Calculated properties

Within r2SCAN meta-GGA, In5Ge5Si5AsP4 (space group Pmn21) is found to have an ion-clamped dielectric constant of 12.08.

niobium oxide trifluoride (NbOF3) (space group Cc, No. 9) was studied in r2SCAN meta-GGA, where its ion-clamped dielectric constant equals 2.97, its lowest Γ-point optical vibrational wavenumber equals 97 1/cm, its highest zone-centre vibrational frequency including the LO shift equals 940 1/cm and its average frequency of the IR-active modes equals 191 1/cm.

Within HSE06 hybrid DFT, the magnesium molybdenum oxide Mg3MoO6 (space group R3, No. 146) is found to have an ion-clamped dielectric constant of 3.92, a lowest Γ-point optical vibrational wavenumber of 201 1/cm and a highest zone-centre vibrational frequency including the LO shift of 844 1/cm.

strontium metaborate (SrB2O4) (space group C2, No. 5) was studied in r2SCAN meta-GGA, where its ion-clamped dielectric constant equals 2.65, its lowest Γ-point optical vibrational wavenumber equals 109 1/cm and its highest zone-centre vibrational frequency including the LO shift equals 1588 1/cm.

Pb2FeNbO6 (space group R3) was studied in PBEsol+U, where its ion-clamped dielectric constant equals 7.78, its lowest Γ-point optical vibrational wavenumber equals 58 1/cm, its highest zone-centre vibrational frequency including the LO shift equals 775 1/cm and its average frequency of the IR-active modes equals 74 1/cm.

Within HSE06, on the structure from r2SCAN+U, the manganese tantalum niobium oxide MnTaNbO6 (space group P21212, No. 18) is found to have an ion-clamped dielectric constant of 4.62.

the barium tungsten oxide Ba3W2O9 (space group R-3c, No. 167) was studied in r2SCAN meta-GGA, where its ion-clamped dielectric constant equals 3.91, its lowest Γ-point optical vibrational wavenumber equals 57 1/cm, its highest zone-centre vibrational frequency including the LO shift equals 861 1/cm and its average frequency of the IR-active modes equals 99 1/cm.

Within r2SCAN meta-GGA, MgPb4SeS4 (space group C2/m, No. 12) is found to have an ion-clamped dielectric constant of 11.50.

Within r2SCAN meta-GGA, gallium orthovanadate (GaVO4) (space group P212121, No. 19) is found to have an ion-clamped dielectric constant of 3.03, a lowest Γ-point optical vibrational wavenumber of -19 1/cm and a highest zone-centre vibrational frequency including the LO shift of 1034 1/cm.

Within HSEsol, MgNaBSe3 (space group Pnma, No. 62) is found to have an ion-clamped dielectric constant of 4.25, a lowest Γ-point optical vibrational wavenumber of 17 1/cm and a highest zone-centre vibrational frequency including the LO shift of 793 1/cm.

pyrochlore Y2Hf2O7 (space group Fd-3m) was studied in r2SCAN meta-GGA, where its ion-clamped dielectric constant equals 4.20, its lowest Γ-point optical vibrational wavenumber equals 48 1/cm, its highest zone-centre vibrational frequency including the LO shift equals 800 1/cm, its average frequency of the IR-active modes equals 133 1/cm and its smallest eigenvalue of the total (electronic + ionic) static dielectric tensor equals 35.9.

Zn2SnGeN4 (space group Pc) was studied in r2SCANh, where its ion-clamped dielectric constant equals 5.74, its lowest Γ-point optical vibrational wavenumber equals 111 1/cm and its highest zone-centre vibrational frequency including the LO shift equals 785 1/cm.

the potassium zinc aluminum sulfide KZnAlS3 (space group Cc, No. 9) was studied in r2SCAN meta-GGA, where its ion-clamped dielectric constant equals 4.16, its lowest Γ-point optical vibrational wavenumber equals 59 1/cm and its highest zone-centre vibrational frequency including the LO shift equals 526 1/cm.

SrMnC2O6 (space group P63/m, No. 176) was studied in HSE06, on the structure from r2SCAN+U, where its ion-clamped dielectric constant equals 2.71.

Within r2SCANh, NaCl-type calcium monotelluride is found to have an ion-clamped dielectric constant of 5.64, a lowest Γ-point optical vibrational wavenumber of 157 1/cm and a highest zone-centre vibrational frequency including the LO shift of 222 1/cm.

the lanthanum titanium oxide La4Ti3O12 (space group R-3, No. 148) was studied in r2SCAN meta-GGA, where its ion-clamped dielectric constant equals 5.50, its lowest Γ-point optical vibrational wavenumber equals 86 1/cm, its highest zone-centre vibrational frequency including the LO shift equals 756 1/cm and its average frequency of the IR-active modes equals 131 1/cm.

Within HSE06+D3, AgSi2As3 (space group Cmc21, No. 36) is found to have an ion-clamped dielectric constant of 12.20, a lowest Γ-point optical vibrational wavenumber of 34 1/cm and a highest zone-centre vibrational frequency including the LO shift of 448 1/cm.

Within r2SCANh, lanthanum dititanate (La2Ti2O7) (space group P21, No. 4) is found to have an ion-clamped dielectric constant of 4.86, a lowest Γ-point optical vibrational wavenumber of 37 1/cm and a highest zone-centre vibrational frequency including the LO shift of 840 1/cm.

wurtzite CuCl (space group P63mc) was studied in r2SCAN meta-GGA, where its ion-clamped dielectric constant equals 4.46, its lowest Γ-point optical vibrational wavenumber equals 33 1/cm, its highest zone-centre vibrational frequency including the LO shift equals 265 1/cm and its average frequency of the IR-active modes equals 158 1/cm. Experiment gives CuCl (zincblende, F-43m) an electronic permittivity of 3.57.

MoB2O6 (space group C2) was studied in HSE06 hybrid DFT, where its ion-clamped dielectric constant equals 2.28, its lowest Γ-point optical vibrational wavenumber equals -25 1/cm and its highest zone-centre vibrational frequency including the LO shift equals 1506 1/cm.

the potassium yttrium scandium sulfide K3Y2ScS6 (space group C2/m, No. 12) was studied in r2SCAN meta-GGA, where its ion-clamped dielectric constant equals 4.64, its lowest Γ-point optical vibrational wavenumber equals 106 1/cm and its highest zone-centre vibrational frequency including the LO shift equals 338 1/cm.

SnCdK2TeSeS2 (space group Cm, No. 8) was studied in r2SCANh, where its ion-clamped dielectric constant equals 4.93, its lowest Γ-point optical vibrational wavenumber equals 46 1/cm and its highest zone-centre vibrational frequency including the LO shift equals 352 1/cm.

Within PBE0, TiGaAcSrO6 (space group P42/mmc, No. 131) is found to have an ion-clamped dielectric constant of 4.45, a lowest Γ-point optical vibrational wavenumber of -69 1/cm and a highest zone-centre vibrational frequency including the LO shift of 811 1/cm.

ordered CsTa0.4Nb0.6O2F2 (space group Cm, No. 8) was studied in r2SCAN meta-GGA, where its ion-clamped dielectric constant equals 3.23, its lowest Γ-point optical vibrational wavenumber equals 25 1/cm, its highest zone-centre vibrational frequency including the LO shift equals 949 1/cm and its average frequency of the IR-active modes equals 84 1/cm.

Within r2SCAN0, the holmium tin fluoride HoSnF7 (space group P21, No. 4) is found to have an ion-clamped dielectric constant of 2.05, a lowest Γ-point optical vibrational wavenumber of 33 1/cm and a highest zone-centre vibrational frequency including the LO shift of 670 1/cm.

Within r2SCANh, BaGa2O4 (space group Pna21) is found to have an ion-clamped dielectric constant of 3.15, a lowest Γ-point optical vibrational wavenumber of 51 1/cm and a highest zone-centre vibrational frequency including the LO shift of 853 1/cm.

the manganese aluminum niobium oxide MnAlNbO5 (space group P-1, No. 2) was studied in HSE06, on the structure from r2SCAN+U, where its ion-clamped dielectric constant equals 3.88.

Al2O3 (space group Cm) was studied in r2SCAN meta-GGA, where its ion-clamped dielectric constant equals 2.85, its lowest Γ-point optical vibrational wavenumber equals 48 1/cm and its highest zone-centre vibrational frequency including the LO shift equals 994 1/cm. Experimentally, Al2O3 (phase not stated) has an electronic permittivity of 3.1.

Within r2SCANh, LiZnNbO4 (space group Imma) is found to have an ion-clamped dielectric constant of 4.18, a lowest Γ-point optical vibrational wavenumber of -75 1/cm and a highest zone-centre vibrational frequency including the LO shift of 842 1/cm.

yttrium zirconate (Y2Zr2O7) (space group P-1, No. 2) was studied in r2SCAN meta-GGA, where its ion-clamped dielectric constant equals 4.26, its lowest Γ-point optical vibrational wavenumber equals 73 1/cm, its highest zone-centre vibrational frequency including the LO shift equals 823 1/cm, its average frequency of the IR-active modes equals 161 1/cm and its smallest eigenvalue of the total (electronic + ionic) static dielectric tensor equals 21.4.

the calcium cobalt titanium oxide CaCoTi2O6 (space group R3, No. 146) was studied in HSE06, on the structure from r2SCAN+U, where its ion-clamped dielectric constant equals 4.62.

Within r2SCAN meta-GGA, Na9Be3B11O24 (space group R3, No. 146) is found to have an ion-clamped dielectric constant of 2.26, a lowest Γ-point optical vibrational wavenumber of 50 1/cm, a highest zone-centre vibrational frequency including the LO shift of 1439 1/cm and an average frequency of the IR-active modes of 119 1/cm.